| Crystal | Case | Functional | Average Ir-O bond distance [Å] | Shortest intermolecular O···H distance [Å] | Shortest H···H contact between neighboring molecules [Å] | Shortest intermolecular C···H distance [Å] |
|---|---|---|---|---|---|---|
| solid Ir(C5H7O3)3 (C5H7O3 has SMILES COC(=O)C=C(C)[O-]) | hypothetical molecular crystal, P-1, primitive cell containing 2 f.u., structure prototype: the Al analog | rev-vdW-DF2 | 2.025 | 2.33 | 2.05 | 2.84 |